Relaxed structures from a DFT study of the reaction H2Se(g) → SeH* + H* (dissociative adsorption; SeH goes to the In atom and H to the P atom) at the two atoms of one dimer (bare In and bare P) on clean InP(001)-2×4 with mixed dimers

They can include metastable forms, forms that only their symmetry keeps from distorting, and reference structures, such as a clean host or a free molecule. Many lattices were held, and may come from another functional. Learned potentials proposed many of the starting structures, and made any amorphous part.

A slab (26 H, 50 In, 50 P and 1 Se atoms), relaxed in r2SCAN+rVV10 with the first 56 atoms held:
127
Lattice="16.6476 0 0 0 16.6476 0 0 0 25" pbc="T T F"
H 0.994 0 6
H 3.168 0 6
H 7.33 0 6
H 9.317 0 6
H 11.492 0 6
H 15.654 0 6
H 3.168 4.162 6
H 5.155 4.162 6
H 7.33 4.162 6
H 11.492 4.162 6
H 13.479 4.162 6
H 15.654 4.162 6
H 0.994 8.324 6
H 3.168 8.324 6
H 7.33 8.324 6
H 9.317 8.324 6
H 11.492 8.324 6
H 15.654 8.324 6
H 3.168 12.486 6
H 5.155 12.486 6
H 7.33 12.486 6
H 11.492 12.486 6
H 13.479 12.486 6
H 15.654 12.486 6
P 2.081 0 6.929
P 6.243 0 6.929
P 10.405 0 6.929
P 14.567 0 6.929
P 2.081 4.162 6.929
P 6.243 4.162 6.929
P 10.405 4.162 6.929
P 14.567 4.162 6.929
P 2.081 8.324 6.929
P 6.243 8.324 6.929
P 10.405 8.324 6.929
P 14.567 8.324 6.929
P 2.081 12.486 6.929
P 6.243 12.486 6.929
P 10.405 12.486 6.929
P 14.567 12.486 6.929
In 2.081 2.081 8.4
In 6.243 2.081 8.4
In 10.405 2.081 8.4
In 14.567 2.081 8.4
In 2.081 6.243 8.4
In 6.243 6.243 8.4
In 10.405 6.243 8.4
In 14.567 6.243 8.4
In 2.081 10.405 8.4
In 6.243 10.405 8.4
In 10.405 10.405 8.4
In 14.567 10.405 8.4
In 2.081 14.567 8.4
In 6.243 14.567 8.4
In 10.405 14.567 8.4
In 14.567 14.567 8.4
P 4.173 2.069 9.847
P 12.514 2.067 9.847
P 8.343 6.204 9.834
P 4.172 10.394 9.846
P 12.515 10.392 9.846
P 8.343 14.523 9.835
P 0.023 2.115 9.927
P 8.344 2.149 9.869
P 0.024 6.209 9.945
P 4.172 6.25 9.858
P 12.516 6.256 9.859
P 0.023 10.435 9.927
P 8.345 10.469 9.872
P 0.024 14.531 9.945
P 4.174 14.57 9.861
P 12.516 14.577 9.862
In 8.376 16.642 11.241
In 4.226 0.006 11.302
In 12.639 0.011 11.309
In 4.211 4.148 11.326
In 12.51 4.15 11.317
In 4.219 8.333 11.301
In 8.376 8.316 11.254
In 12.64 8.336 11.307
In 4.216 12.468 11.331
In 12.505 12.471 11.323
In 0.05 0.009 11.419
In 8.412 4.206 11.395
In 0.049 8.331 11.425
In 8.413 12.526 11.4
In 0.092 4.152 11.501
In 0.091 12.472 11.499
P 6.307 8.254 12.711
P 10.496 8.254 12.662
P 6.317 16.58 12.716
P 10.489 16.582 12.662
P 6.313 4.214 12.83
P 6.318 12.526 12.842
P 2.181 0.053 12.931
P 14.561 4.106 12.942
P 10.461 4.213 12.875
P 2.181 8.374 12.932
P 14.561 12.423 12.945
P 10.458 12.527 12.888
P 14.627 0.056 12.991
P 2.207 4.109 13.004
P 14.624 8.374 12.991
P 2.207 12.424 13.004
In 13.552 6.247 13.947
In 3.239 6.266 13.95
In 3.222 14.586 13.94
In 13.572 14.571 13.941
In 3.434 2.052 14.124
In 13.345 2.071 14.13
In 3.44 10.366 14.131
In 13.341 10.384 14.136
In 6.465 2.032 14.17
In 10.307 2.004 14.161
In 6.479 10.336 14.177
In 10.297 10.31 14.169
In 6.069 6.277 14.441
In 10.722 6.306 14.435
In 6.04 14.589 14.446
In 10.751 14.624 14.44
In 8.387 15.782 15.476
In 8.39 7.365 15.621
P 8.39 1.678 15.83
P 8.391 9.947 15.836
Se 8.371 7.034 18.587
H 8.356 8.506 18.59
H 9.835 7.031 18.686

A slab (26 H, 50 In, 50 P and 1 Se atoms), relaxed in r2SCAN+rVV10 with the first 56 atoms held:
127
Lattice="16.6476 0 0 0 16.6476 0 0 0 25" pbc="T T F"
H 0.994 0 6
H 3.168 0 6
H 7.33 0 6
H 9.317 0 6
H 11.492 0 6
H 15.654 0 6
H 3.168 4.162 6
H 5.155 4.162 6
H 7.33 4.162 6
H 11.492 4.162 6
H 13.479 4.162 6
H 15.654 4.162 6
H 0.994 8.324 6
H 3.168 8.324 6
H 7.33 8.324 6
H 9.317 8.324 6
H 11.492 8.324 6
H 15.654 8.324 6
H 3.168 12.486 6
H 5.155 12.486 6
H 7.33 12.486 6
H 11.492 12.486 6
H 13.479 12.486 6
H 15.654 12.486 6
P 2.081 0 6.929
P 6.243 0 6.929
P 10.405 0 6.929
P 14.567 0 6.929
P 2.081 4.162 6.929
P 6.243 4.162 6.929
P 10.405 4.162 6.929
P 14.567 4.162 6.929
P 2.081 8.324 6.929
P 6.243 8.324 6.929
P 10.405 8.324 6.929
P 14.567 8.324 6.929
P 2.081 12.486 6.929
P 6.243 12.486 6.929
P 10.405 12.486 6.929
P 14.567 12.486 6.929
In 2.081 2.081 8.4
In 6.243 2.081 8.4
In 10.405 2.081 8.4
In 14.567 2.081 8.4
In 2.081 6.243 8.4
In 6.243 6.243 8.4
In 10.405 6.243 8.4
In 14.567 6.243 8.4
In 2.081 10.405 8.4
In 6.243 10.405 8.4
In 10.405 10.405 8.4
In 14.567 10.405 8.4
In 2.081 14.567 8.4
In 6.243 14.567 8.4
In 10.405 14.567 8.4
In 14.567 14.567 8.4
P 4.173 2.075 9.849
P 12.514 2.073 9.848
P 8.342 6.203 9.834
P 8.343 14.525 9.835
P 0.023 2.12 9.93
P 8.344 2.149 9.869
P 0.024 6.206 9.947
P 4.173 6.248 9.855
P 12.516 6.253 9.855
P 0.022 10.433 9.927
P 4.174 10.387 9.856
P 12.515 10.386 9.855
P 8.345 10.465 9.871
P 0.024 14.536 9.944
P 4.172 14.578 9.857
P 12.517 14.587 9.858
In 8.377 16.643 11.243
In 4.223 0.012 11.303
In 12.64 0.018 11.31
In 4.21 4.154 11.332
In 12.511 4.155 11.325
In 4.234 8.315 11.311
In 8.376 8.315 11.254
In 12.631 8.319 11.314
In 4.215 12.479 11.318
In 12.503 12.483 11.31
In 0.05 0.014 11.421
In 8.41 4.204 11.399
In 0.047 8.328 11.424
In 8.414 12.521 11.39
In 0.091 4.154 11.516
In 0.091 12.473 11.486
P 6.323 8.229 12.725
P 10.485 8.235 12.67
P 6.315 16.585 12.714
P 10.491 16.59 12.663
P 6.313 4.226 12.835
P 6.317 12.549 12.824
P 2.18 0.057 12.931
P 10.46 4.227 12.878
P 2.18 8.323 12.933
P 14.567 12.448 12.936
P 10.458 12.558 12.873
P 14.627 0.061 12.992
P 2.215 4.125 13.011
P 14.553 4.121 12.951
P 14.623 8.33 12.994
P 2.2 12.449 12.998
In 3.305 6.247 14.018
In 13.489 6.228 14.015
In 3.23 14.605 13.955
In 13.566 14.589 13.955
In 3.433 2.063 14.12
In 13.343 2.082 14.129
In 6.282 10.349 14.126
In 10.489 10.329 14.115
In 3.344 10.354 14.052
In 13.432 10.379 14.062
In 6.461 2.04 14.17
In 10.307 2.016 14.162
In 6.048 14.6 14.446
In 10.747 14.643 14.447
In 6.173 6.278 14.489
In 10.62 6.314 14.474
P 8.388 9.725 15.514
In 8.385 15.801 15.483
P 8.387 1.686 15.826
In 8.397 7.047 16.066
H 8.409 10.479 16.711
Se 8.318 6.971 18.626
H 9.763 7.214 18.722

A slab (26 H, 50 In, 50 P and 1 Se atoms), relaxed in r2SCAN+rVV10 with the first 56 atoms held:
127
Lattice="16.6476 0 0 0 16.6476 0 0 0 25" pbc="T T F"
H 0.994 0 6
H 3.168 0 6
H 7.33 0 6
H 9.317 0 6
H 11.492 0 6
H 15.654 0 6
H 3.168 4.162 6
H 5.155 4.162 6
H 7.33 4.162 6
H 11.492 4.162 6
H 13.479 4.162 6
H 15.654 4.162 6
H 0.994 8.324 6
H 3.168 8.324 6
H 7.33 8.324 6
H 9.317 8.324 6
H 11.492 8.324 6
H 15.654 8.324 6
H 3.168 12.486 6
H 5.155 12.486 6
H 7.33 12.486 6
H 11.492 12.486 6
H 13.479 12.486 6
H 15.654 12.486 6
P 2.081 0 6.929
P 6.243 0 6.929
P 10.405 0 6.929
P 14.567 0 6.929
P 2.081 4.162 6.929
P 6.243 4.162 6.929
P 10.405 4.162 6.929
P 14.567 4.162 6.929
P 2.081 8.324 6.929
P 6.243 8.324 6.929
P 10.405 8.324 6.929
P 14.567 8.324 6.929
P 2.081 12.486 6.929
P 6.243 12.486 6.929
P 10.405 12.486 6.929
P 14.567 12.486 6.929
In 2.081 2.081 8.4
In 6.243 2.081 8.4
In 10.405 2.081 8.4
In 14.567 2.081 8.4
In 2.081 6.243 8.4
In 6.243 6.243 8.4
In 10.405 6.243 8.4
In 14.567 6.243 8.4
In 2.081 10.405 8.4
In 6.243 10.405 8.4
In 10.405 10.405 8.4
In 14.567 10.405 8.4
In 2.081 14.567 8.4
In 6.243 14.567 8.4
In 10.405 14.567 8.4
In 14.567 14.567 8.4
P 4.172 2.065 9.847
P 12.514 2.073 9.848
P 8.343 6.207 9.837
P 4.173 10.39 9.845
P 12.516 10.396 9.849
P 8.342 14.523 9.836
P 0.022 2.113 9.927
P 8.344 2.149 9.871
P 0.021 6.201 9.942
P 4.175 6.241 9.852
P 12.517 6.266 9.869
P 0.021 10.438 9.928
P 8.344 10.474 9.872
P 0.022 14.536 9.943
P 4.173 14.569 9.855
P 12.516 14.579 9.864
In 8.374 16.641 11.243
In 4.223 0 11.299
In 12.638 0.015 11.309
In 4.209 4.143 11.323
In 12.504 4.155 11.323
In 4.232 8.322 11.291
In 8.368 8.323 11.251
In 12.647 8.349 11.321
In 4.213 12.468 11.325
In 12.509 12.473 11.328
In 0.046 0.009 11.422
In 8.409 4.207 11.398
In 0.044 8.324 11.41
In 8.399 12.527 11.405
In 0.083 4.146 11.502
In 0.084 12.481 11.496
P 6.307 8.247 12.72
P 10.491 8.268 12.667
P 6.312 16.57 12.714
P 10.489 16.583 12.663
P 6.309 4.202 12.832
P 6.301 12.519 12.84
P 2.179 0.051 12.928
P 14.555 4.106 12.949
P 10.454 4.219 12.885
P 2.192 8.356 12.892
P 10.455 12.541 12.884
P 14.623 0.06 12.993
P 2.201 4.097 13
P 14.638 8.394 13.014
P 2.209 12.436 12.98
P 14.563 12.422 12.955
In 3.216 6.256 13.937
In 13.562 6.255 13.946
In 3.217 14.588 13.947
In 13.573 14.573 13.943
In 3.434 2.043 14.124
In 13.335 2.068 14.142
In 6.462 2.018 14.17
In 10.294 2.003 14.162
In 6.349 10.336 14.196
In 10.222 10.333 14.152
In 3.308 10.359 14.215
In 13.314 10.403 14.183
In 6.03 6.254 14.447
In 10.736 6.313 14.446
In 6.036 14.579 14.445
In 10.754 14.632 14.447
H 0.041 9.896 14.674
In 8.362 7.454 15.484
In 8.38 15.766 15.48
P 8.382 1.66 15.829
P 8.324 9.992 15.827
Se 0.694 10.535 15.834
H 0.697 9.255 16.56

A slab (26 H, 50 In, 50 P and 1 Se atoms), relaxed in r2SCAN+rVV10 with the first 56 atoms held:
127
Lattice="16.6476 0 0 0 16.6476 0 0 0 25" pbc="T T F"
H 0.994 0 6
H 3.168 0 6
H 7.33 0 6
H 9.317 0 6
H 11.492 0 6
H 15.654 0 6
H 3.168 4.162 6
H 5.155 4.162 6
H 7.33 4.162 6
H 11.492 4.162 6
H 13.479 4.162 6
H 15.654 4.162 6
H 0.994 8.324 6
H 3.168 8.324 6
H 7.33 8.324 6
H 9.317 8.324 6
H 11.492 8.324 6
H 15.654 8.324 6
H 3.168 12.486 6
H 5.155 12.486 6
H 7.33 12.486 6
H 11.492 12.486 6
H 13.479 12.486 6
H 15.654 12.486 6
P 2.081 0 6.929
P 6.243 0 6.929
P 10.405 0 6.929
P 14.567 0 6.929
P 2.081 4.162 6.929
P 6.243 4.162 6.929
P 10.405 4.162 6.929
P 14.567 4.162 6.929
P 2.081 8.324 6.929
P 6.243 8.324 6.929
P 10.405 8.324 6.929
P 14.567 8.324 6.929
P 2.081 12.486 6.929
P 6.243 12.486 6.929
P 10.405 12.486 6.929
P 14.567 12.486 6.929
In 2.081 2.081 8.4
In 6.243 2.081 8.4
In 10.405 2.081 8.4
In 14.567 2.081 8.4
In 2.081 6.243 8.4
In 6.243 6.243 8.4
In 10.405 6.243 8.4
In 14.567 6.243 8.4
In 2.081 10.405 8.4
In 6.243 10.405 8.4
In 10.405 10.405 8.4
In 14.567 10.405 8.4
In 2.081 14.567 8.4
In 6.243 14.567 8.4
In 10.405 14.567 8.4
In 14.567 14.567 8.4
P 4.173 2.067 9.848
P 12.515 2.067 9.846
P 8.342 6.205 9.832
P 4.172 10.4 9.846
P 12.515 10.396 9.846
P 8.343 14.52 9.837
P 0.023 2.115 9.928
P 8.344 2.145 9.868
P 0.023 6.209 9.946
P 4.172 6.252 9.858
P 12.516 6.259 9.86
P 0.022 10.436 9.929
P 8.344 10.474 9.872
P 0.024 14.529 9.947
P 4.175 14.568 9.864
P 12.515 14.575 9.865
In 8.373 8.319 11.247
In 8.375 16.64 11.24
In 4.227 0.004 11.303
In 12.638 0.011 11.308
In 4.207 4.15 11.322
In 12.511 4.152 11.314
In 4.211 8.338 11.299
In 12.647 8.341 11.307
In 4.219 12.469 11.341
In 12.5 12.469 11.331
In 0.047 0.008 11.418
In 8.408 4.204 11.389
In 0.046 8.332 11.427
In 8.41 12.526 11.408
In 0.089 4.152 11.502
In 0.09 12.471 11.504
P 6.301 8.255 12.701
P 10.496 8.262 12.651
P 6.319 16.574 12.719
P 10.486 16.584 12.661
P 6.311 4.211 12.823
P 2.18 0.052 12.93
P 14.557 4.108 12.945
P 10.457 4.209 12.865
P 2.178 8.374 12.934
P 6.318 12.522 12.861
P 10.452 12.524 12.901
P 14.624 0.054 12.992
P 2.207 4.112 13.004
P 14.622 8.374 12.997
P 2.207 12.419 13.011
P 14.557 12.419 12.951
In 3.213 14.585 13.946
In 13.568 14.568 13.944
In 13.544 6.248 13.953
In 3.242 6.269 13.951
In 3.431 2.053 14.116
In 13.344 2.07 14.126
In 3.446 10.358 14.143
In 13.334 10.381 14.148
In 6.457 2.031 14.164
In 10.31 2.006 14.159
In 6.488 10.322 14.187
In 10.285 10.301 14.181
In 6.076 6.277 14.427
In 10.71 6.306 14.408
In 10.746 14.633 14.441
In 6.029 14.595 14.461
In 8.381 15.784 15.493
In 8.398 7.37 15.608
P 8.386 1.69 15.827
P 8.389 9.939 15.868
H 8.307 4.857 17.718
Se 8.174 6.187 18.336
H 9.585 6.171 18.748

A slab (26 H, 50 In, 50 P and 1 Se atoms), relaxed in r2SCAN+rVV10 with the first 56 atoms held:
127
Lattice="16.6476 0 0 0 16.6476 0 0 0 25" pbc="T T F"
H 0.994 0 6
H 3.168 0 6
H 7.33 0 6
H 9.317 0 6
H 11.492 0 6
H 15.654 0 6
H 3.168 4.162 6
H 5.155 4.162 6
H 7.33 4.162 6
H 11.492 4.162 6
H 13.479 4.162 6
H 15.654 4.162 6
H 0.994 8.324 6
H 3.168 8.324 6
H 7.33 8.324 6
H 9.317 8.324 6
H 11.492 8.324 6
H 15.654 8.324 6
H 3.168 12.486 6
H 5.155 12.486 6
H 7.33 12.486 6
H 11.492 12.486 6
H 13.479 12.486 6
H 15.654 12.486 6
P 2.081 0 6.929
P 6.243 0 6.929
P 10.405 0 6.929
P 14.567 0 6.929
P 2.081 4.162 6.929
P 6.243 4.162 6.929
P 10.405 4.162 6.929
P 14.567 4.162 6.929
P 2.081 8.324 6.929
P 6.243 8.324 6.929
P 10.405 8.324 6.929
P 14.567 8.324 6.929
P 2.081 12.486 6.929
P 6.243 12.486 6.929
P 10.405 12.486 6.929
P 14.567 12.486 6.929
In 2.081 2.081 8.4
In 6.243 2.081 8.4
In 10.405 2.081 8.4
In 14.567 2.081 8.4
In 2.081 6.243 8.4
In 6.243 6.243 8.4
In 10.405 6.243 8.4
In 14.567 6.243 8.4
In 2.081 10.405 8.4
In 6.243 10.405 8.4
In 10.405 10.405 8.4
In 14.567 10.405 8.4
In 2.081 14.567 8.4
In 6.243 14.567 8.4
In 10.405 14.567 8.4
In 14.567 14.567 8.4
P 4.173 2.069 9.848
P 12.514 2.069 9.847
P 8.343 6.201 9.834
P 4.172 10.396 9.846
P 12.515 10.394 9.845
P 8.343 14.521 9.836
P 0.023 2.116 9.928
P 8.344 2.146 9.869
P 0.023 6.209 9.946
P 4.172 6.251 9.859
P 12.516 6.258 9.86
P 0.023 10.435 9.928
P 8.344 10.468 9.872
P 0.024 14.53 9.946
P 4.174 14.569 9.862
P 12.515 14.577 9.863
In 8.376 16.639 11.241
In 4.226 0.006 11.302
In 12.64 0.012 11.307
In 4.209 4.15 11.326
In 12.51 4.153 11.318
In 4.216 8.335 11.301
In 8.377 8.314 11.251
In 12.647 8.34 11.307
In 4.216 12.468 11.334
In 12.505 12.47 11.325
In 0.046 0.008 11.418
In 8.412 4.203 11.395
In 0.048 8.331 11.427
In 8.412 12.523 11.401
In 0.088 4.152 11.503
In 0.09 12.471 11.501
P 6.305 8.251 12.707
P 10.499 8.257 12.655
P 6.318 16.575 12.717
P 10.489 16.582 12.661
P 6.313 4.211 12.83
P 6.317 12.526 12.846
P 2.18 0.053 12.929
P 14.558 4.106 12.946
P 10.46 4.213 12.876
P 2.18 8.373 12.936
P 14.559 12.419 12.948
P 10.456 12.528 12.889
P 14.625 0.054 12.991
P 2.207 4.111 13.006
P 14.624 8.374 12.996
P 2.206 12.421 13.007
In 3.216 14.586 13.939
In 13.57 14.567 13.941
In 13.546 6.248 13.951
In 3.241 6.267 13.955
In 3.432 2.051 14.122
In 13.343 2.068 14.13
In 3.442 10.363 14.138
In 13.336 10.381 14.146
In 6.462 2.027 14.168
In 10.307 2.003 14.16
In 6.481 10.332 14.175
In 10.288 10.309 14.167
In 6.073 6.276 14.436
In 10.714 6.311 14.429
In 10.75 14.628 14.439
In 6.031 14.589 14.453
In 8.384 15.774 15.476
In 8.389 7.382 15.612
P 8.388 1.672 15.826
P 8.388 9.956 15.844
H 8.102 5.503 18.471
Se 8.505 6.917 18.523
H 7.118 7.332 18.768
